DFT results

| Formula | System | Method | Remark | Hafnium 4f7/2 core-electron binding energy shift (ΔCEBE) from the same level in the substrate [eV] |
|---|---|---|---|---|
| hydroxylated m-HfO2(-111) with terminal and bridging OH coverages of 2.3 and 2.3 nm⁻² | surface Hf atom (bonded to 6 O, and to O of the adsorbate; 1.6 Å below the adsorbate-free surface's top heavy atom; one of 2 alike) beside the adsorbed product of the step O-Hf(OMe)3* + H2O → O-Hf(OH)(OMe)2* + MeOH (earlier: Hf(OMe)4 monomer binds at O-H and loses OMe as MeOH), θ = 0.76 nm⁻² | PBEsol ΔSCF on r²SCAN+rVV10 geometries | its lab check passed, but had no case like this; the product may have lower forms; less sure for a transition metal in a compound | 0.16 |